{"compound": "TiHfTaGe6", "space_group": "P2", "method": "r²SCAN", "unit-cell parameter a [angstrom]": 4.980, "b lattice parameter [angstrom]": 6.852, "c-axis length [angstrom]": 4.989, "ρ [g/cc]": 9.474, "mean distance to the closest neighbouring atom [angstrom]": 2.676, "lattice angle β of the conventional cell [deg]": 119.8}
{"compound": "PdNiSn4", "space_group": "P4/mmm", "method": "LDA", "formation energy from the elements [eV per atom]": -0.3}
{"compound": "Ta5As2P3", "space_group": "P-6m2", "method": "N12", "cell volume per atom [Å³ per atom]": 16}
{"compound": "LaTaC2", "space_group": "R-3m", "method": "HSE06", "cell volume per atom [Å³ per atom]": 14}
{"compound": "YScAu2Ga2", "space_group": "P-3m1", "method": "r²SCAN", "ρ [g/cc]": 9.446, "mean distance to the closest neighbouring atom [angstrom]": 2.733, "unit-cell parameter a [angstrom]": 4.433, "c-axis length [angstrom]": 6.893, "⟨d⟩ from the Au site to its 3 NNs [angstrom]": 2.559}
{"compound": "In6P2As3Sb", "space_group": "P3m1", "method": "PBEsol", "K0 [GPa]": 56}
{"compound": "TaCuGe2", "space_group": "P4/nmm", "method": "WC", "calculated band gap [eV]": 0.0}
{"compound": "AlB4N5", "space_group": "R3m", "system": "under biaxial strain of -1% in the (0001) plane", "method": "GFN1-xTB (tight binding)", "calculated band gap [eV]": 0.8}
{"compound": "Ir3Ga", "space_group": "P4/mmm", "method": "vdW-DF-cx", "cell volume per atom [Å³ per atom]": 14}
{"compound": "Au6Bi3Te2Se", "space_group": "Cm", "method": "r²SCAN", "K0 [GPa]": 60}
{"compound": "Pd2B", "space_group": "Pnnm", "system": "uniaxial [001] strain of -1%", "method": "HSEsol", "calculated band gap [eV]": 0.0}
{"compound": "Sc2InAl3N6", "space_group": "P-3m1", "system": "under biaxial strain of -0.8% in the (0001) plane", "method": "AM05", "calculated band gap [eV]": 1.0}